[DFT-PBEsol] α-cristobalite SiO2(101) slab bearing 4.9 single silanols (≡Si-OH) per square nanometer of surface, band of the umbrella of CH3 bonded to Al (2 modes per cell) at the reacting site after the step Hf-O-H* + AlMe3 → Hf-O-AlMe2* + CH4 (earlier: HfCl4 binds at O-H and loses Cl as HCl, then H2O replaces the grafted group's Cl with OH, releasing HCl (three times)), computational cell 1.6 nm² in area (remark: not checked against measurements; the product may have lower forms; rough, from few k-points): sum of the two in-plane components of the infrared intensity per cell = 89 km/mol